Simulation summary

With HSE06 on r2SCAN geometries, we obtain for an In atom (bonded to 6 O at 2.10 to 2.32 Å) (the higher in coupling of 2 such) in amorphous multicomponent oxide with In, Ga and Zn cations in a mole ratio of 4:2:3 (defect-free, quenched sample 5) (remark: such values missed their lab check, which had only other elements; a learned potential made the glass) a C_Q(¹¹⁵In) of -150 MHz. Calculations on an In atom (bonded to 6 O at 2.14 to 2.35 Å) in InGaZnO4 quenched into the amorphous state at 3 K ps⁻¹ (defect-free, quenched sample 4) with HSE06 on r2SCAN geometries (remark: such values missed their lab check, which had only other elements; a learned potential made the glass) yield a C_Q(¹¹⁵In) of 162 MHz. With LAK on r2SCAN geometries, we obtain for an In atom (bonded to 5 O; to 6 O without the defect; 3.45 Å from the defect) at an O vacancy holding one H (charge +1; as H on metal; the missing O was bonded to 1 In, 1 Ga and 1 Zn; nearest metals Zn at 1.8 Å, Ga at 2.0 Å, In at 2.7 Å, Zn at 3.3 Å and Zn at 3.4 Å) in amorphous multicomponent oxide with In, Ga and Zn cations in a mole ratio of 5:1:6 (remark: such values missed their lab check, which had only other elements; a learned potential made the glass) a C_Q(¹¹⁵In) of -208 MHz. Calculations on an In atom (bonded to 5 O; 3.88 Å from the defect) at interstitial H (charge -1; as H on metal; nearest metals Ga at 1.5 Å, Zn at 2.5 Å, In at 2.5 Å, Ga at 3.0 Å and Zn at 3.4 Å) in amorphous In-Ga-Zn oxide (In:Ga:Zn = 1:3:2) with r2SCAN meta-GGA (remark: such values missed their lab check, which had only other elements; a learned potential made the glass; usually not the lowest form at this charge) yield a C_Q(¹¹⁵In) of 400 MHz and a quadrupolar asymmetry of 0.59. With LAK on r2SCAN geometries, we obtain for an In atom (with a share of the trapped electrons; neighbours O at 2.09, 2.18, 2.24, 2.33 and 2.39 Å; nearest metal Ga at 2.59 Å; 1.96 Å from the defect) at an O vacancy (charge 0; the missing O was bonded to 1 In, 1 Ga and 1 Zn; nearest metals Ga at 1.6 Å, Zn at 1.8 Å, In at 2.0 Å, Zn at 3.4 Å and Ga at 3.5 Å) in amorphous In-Ga-Zn oxide (In:Ga:Zn = 1:2:1) (remark: such values missed their lab check, which had only other elements; a learned potential made the glass) a C_Q(¹¹⁵In) of -270 MHz and a quadrupolar asymmetry of 0.74. With r2SCAN meta-GGA, we obtain for an In atom (bonded to 6 O; 3.82 Å from the defect) at interstitial H (charge -1; as H on metal; nearest metals Zn at 1.8 Å, In at 1.8 Å, Zn at 3.0 Å, Ga at 3.0 Å and In at 3.0 Å) in amorphous multicomponent oxide with In, Ga and Zn cations in a mole ratio of 2:1:2 (remark: such values missed their lab check, which had only other elements; a learned potential made the glass; usually not the lowest form at this charge; includes a lasting rearrangement of the glass) a C_Q(¹¹⁵In) of 185 MHz and a quadrupolar asymmetry of 0.70. Calculations on an In atom (bonded to 5 O; 3.63 Å from the defect) at interstitial H (charge +1; as a hydroxyl; nearest metals Ga at 2.4 Å, In at 2.7 Å, Ga at 2.8 Å, Ga at 3.0 Å and In at 3.2 Å) in amorphous indium gallium oxide with an atomic In:Ga ratio of 2:1 with LAK on r2SCAN geometries (remark: such values missed their lab check, which had only other elements; a learned potential made the glass) yield a C_Q(¹¹⁵In) of 255 MHz. With LAK on r2SCAN geometries, we obtain for an In atom (bonded to 5 O at 2.05 to 2.29 Å) in amorphous multicomponent oxide with In, Ga and Zn cations in a mole ratio of 3:2:1 (defect-free, quenched sample 1) (remark: such values missed their lab check, which had only other elements; a learned potential made the glass) a C_Q(¹¹⁵In) of 201 MHz. Calculations on an In atom (bonded to 5 O; 3.22 Å from the defect) at an O vacancy (charge 0; the missing O was bonded to 1 In, 2 Ga and 1 Zn; nearest metals Ga at 1.5 Å, In at 1.9 Å, Zn at 2.0 Å, Ga at 2.4 Å and In at 3.2 Å) in amorphous multicomponent oxide with In, Ga and Zn cations in a mole ratio of 2:1:3 with r2SCAN meta-GGA (remark: such values missed their lab check, which had only other elements; a learned potential made the glass) yield a C_Q(¹¹⁵In) of -274 MHz and a quadrupolar asymmetry of 0.68. With LAK on r2SCAN geometries, we obtain for an In atom (bonded to 6 O; 3.93 Å from the defect) at an O vacancy (charge 0; the missing O was bonded to 2 In and 2 Ga; nearest metals Ga at 1.5 Å, Ga at 1.7 Å, In at 2.3 Å, In at 2.4 Å and Ga at 3.4 Å) in amorphous multicomponent oxide with In, Ga and Zn cations in a mole ratio of 4:1:1 (remark: such values missed their lab check, which had only other elements; a learned potential made the glass; the structure isn't a minimum in HSE06; the sign means little, as η is near 1) a C_Q(¹¹⁵In) of 211 MHz. Calculations on an In atom (bonded to 5 O; 3.67 Å from the defect) at an O vacancy (charge +2; the missing O was bonded to 2 In and 1 Zn; nearest metals In at 2.6 Å, In at 2.6 Å, Zn at 2.9 Å, Ga at 3.1 Å and In at 3.5 Å) in amorphous multicomponent oxide with In, Ga and Zn cations in a mole ratio of 3:1:1 with HSE06 on r2SCAN geometries (remark: such values missed their lab check, which had only other elements; a learned potential made the glass; includes a lasting rearrangement of the glass) yield a C_Q(¹¹⁵In) of 328 MHz. Calculations on an In atom (bonded to 5 O; 3.18 Å from the defect) at interstitial H (charge -1; as a hydroxyl; nearest metals Ga at 2.4 Å, Zn at 2.6 Å, Zn at 2.6 Å, In at 2.8 Å and Ga at 2.9 Å) in amorphous multicomponent oxide with In, Ga and Zn cations in a mole ratio of 2:2:1 with LAK on r2SCAN geometries (remark: such values missed their lab check, which had only other elements; a learned potential made the glass; it may ionize in a larger cell; metals trap two of the electrons, and in HSE06 such forms are almost never as stable as charge +1; the sign means little, as η is near 1) yield a C_Q(¹¹⁵In) of 217 MHz. Calculations on an In atom (bonded to 5 O at 2.04 to 2.23 Å) in amorphous In-Zn oxide (In:Zn = 2:1) (defect-free, quenched sample 1) with HSE06 on r2SCAN geometries (remark: such values missed their lab check, which had only other elements; a learned potential made the glass; the sign means little, as η is near 1) yield a C_Q(¹¹⁵In) of -267 MHz. With HSE06 on r2SCAN geometries, we obtain for an In atom (bonded to 5 O at 2.07 to 2.18 Å) in amorphous multicomponent oxide with In, Ga and Zn cations in a mole ratio of 2:1:1 (defect-free, quenched sample 2) (remark: such values missed their lab check, which had only other elements; a learned potential made the glass) a C_Q(¹¹⁵In) of 144 MHz. Calculations on an In atom (bonded to 5 O; to 6 O without the defect; 2.31 Å from the defect) at an O vacancy (charge +2; the missing O was bonded to 2 In and 1 Zn; nearest metals In at 2.3 Å, Zn at 2.3 Å, In at 2.7 Å, Zn at 2.8 Å and Zn at 2.9 Å) in amorphous indium zinc oxide with an atomic In:Zn ratio of 1:3 with LAK on r2SCAN geometries (remark: such values missed their lab check, which had only other elements; a learned potential made the glass) yield a C_Q(¹¹⁵In) of -264 MHz. With HSE06 on r2SCAN geometries, we obtain for an In atom (bonded to 5 O; 3.98 Å from the defect) at an O vacancy (charge 0; the missing O was bonded to 2 In, 1 Ga and 1 Zn; nearest metals In at 1.5 Å, In at 1.7 Å, Ga at 2.3 Å, Zn at 2.9 Å and Ga at 3.4 Å) in amorphous multicomponent oxide with In, Ga and Zn cations in a mole ratio of 3:1:2 (remark: such values missed their lab check, which had only other elements; a learned potential made the glass; includes a lasting rearrangement of the glass) a C_Q(¹¹⁵In) of -239 MHz. Calculations on an In atom (bonded to 5 O at 2.08 to 2.24 Å) in amorphous In-Ga oxide (In:Ga = 3:1) (defect-free, quenched sample 3) with r2SCAN with semicore states (remark: such values missed their lab check, which had only other elements; a learned potential made the glass) yield a C_Q(¹¹⁵In) of -211 MHz. Calculations on an In atom (bonded to 5 O at 2.08 to 2.20 Å) in amorphous In-Ga oxide (In:Ga = 1:5) (defect-free, quenched sample 1) with LAK on r2SCAN geometries (remark: such values missed their lab check, which had only other elements; a learned potential made the glass) yield a C_Q(¹¹⁵In) of 318 MHz. With r2SCAN meta-GGA, we obtain for an In atom (bonded to 6 O at 2.07 to 2.47 Å) in amorphous In2O3 (defect-free, quenched sample 4) (remark: such values missed their lab check, which had only other elements; a learned potential made the glass) a C_Q(¹¹⁵In) of -296 MHz and a quadrupolar asymmetry of 0.62. Calculations on an In atom (bonded to 6 O at 2.11 to 2.30 Å) (the higher in coupling of 2 such) in amorphous multicomponent oxide with In, Ga and Zn cations in a mole ratio of 10:1:1 (defect-free, quenched sample 3) with HSE06 on r2SCAN geometries (remark: such values missed their lab check, which had only other elements; a learned potential made the glass) yield a C_Q(¹¹⁵In) of 167 MHz. Calculations on an In atom (bonded to 6 O; 3.99 Å from the defect) at an O vacancy holding two H (charge +2; as one H on metal and a hydroxyl; the missing O was bonded to 2 In and 2 Zn; nearest metals Zn at 1.8 Å, In at 2.1 Å, In at 2.4 Å, Zn at 3.0 Å and Ga at 3.4 Å) in amorphous multicomponent oxide with In, Ga and Zn cations in a mole ratio of 1:1:2 with LAK on r2SCAN geometries (remark: such values missed their lab check, which had only other elements; a learned potential made the glass) yield a C_Q(¹¹⁵In) of 310 MHz. Calculations on an In atom (bonded to 5 O; 3.56 Å from the defect) at interstitial H (charge -1; as H on metal; nearest metals Zn at 1.7 Å, Zn at 1.7 Å, Zn at 1.8 Å, Zn at 2.8 Å and In at 3.2 Å) in amorphous In-Zn oxide (In:Zn = 1:2) with r2SCAN meta-GGA (remark: such values missed their lab check, which had only other elements; a learned potential made the glass; it may ionize in a larger cell; usually not the lowest form at this charge) yield a C_Q(¹¹⁵In) of 133 MHz and a quadrupolar asymmetry of 0.56. Calculations on an In atom (neighbours O at 2.12, 2.17, 2.20 and 2.33 Å; H at 1.73 Å; nearest metal Zn at 3.02 Å; 1.73 Å from the defect) at an O vacancy holding one H (charge -1; as H on metal; the missing O was bonded to 3 In; nearest metals In at 2.1 Å, In at 2.1 Å, In at 2.3 Å, In at 3.5 Å and Zn at 3.5 Å) in amorphous indium zinc oxide with an atomic In:Zn ratio of 1:5 with r2SCAN meta-GGA (remark: such values missed their lab check, which had only other elements; a learned potential made the glass; it may ionize in a larger cell; metals trap two of the electrons, and in HSE06 such forms are almost never as stable as charge +1) yield a C_Q(¹¹⁵In) of -337 MHz and a quadrupolar asymmetry of 0.85.